| Crystal | Space group | Method | Volume-normalised absorption cross-section of a small spherical particle in water over 400–700 nm [μm²/μm³] | Volume-normalised absorption cross-section of a small spherical particle in water over 700–1350 nm [μm²/μm³] |
|---|---|---|---|---|
| ordered Ta0.5Nb2.5Pt | P-4m2, No. 115 | r²SCAN | 9.4 | 3.0 |